Calculated properties

Q: What does GW (G₀W₀@PBE) give for InGaSe2 in P-6m2 (+1.6% biaxial strain in the (0001) plane)?
A: The calculated band gap is 0.99 eV.

Task: estimate the PW91 result for Fe2CoAl in P4/mmm.
Answer: mean density of states in a window of roughly ±0.2 eV centred on EF 0.921 states/eV per atom, mean carrier speed at the Fermi energy 2.478 10⁵ m/s, spin polarization near the Fermi level -59.71 % and maximum site-projected spin moment 1.972 μB

Task: estimate the LDA result for Cu2ZrP2 in P-3m1 (-0.8% biaxial strain parallel to (0001)).
Answer: calculated band gap 0.00 eV

Task: estimate the r²SCAN+D4 result for In4Se3S in P3m1.
Answer: effective mass of electrons 0.14 m0

Task: estimate the GFN1-xTB (tight binding) result for ordered AlAs0.75Sb0.25 in Pmm2 (-2.4% biaxial strain parallel to (100)) (remark: without LO-TO splitting).
Answer: highest-frequency Γ mode without LO–TO splitting 380 cm⁻¹

Q: What does PBE give for W4N3 in I4/mmm (external pressure of 4 GPa)?
A: The volume is 11.1 Å3/atom.

Q: What does PBEsol give for Sc5YN6 in C2/m?
A: The theoretical density is 4.713 g/cm3, the mean NN distance is 2.234 Å, the unit-cell edge length a is 16.67 Å, the b lattice parameter is 3.208 Å, the lattice parameter c is 5.560 Å and the interaxial angle β in the conventional cell is 109.5 °.

Q: What does r²SCAN+D3(BJ) give for AlB4N3Sb2 in Cm?
A: The volume is 15.0 Å3/atom.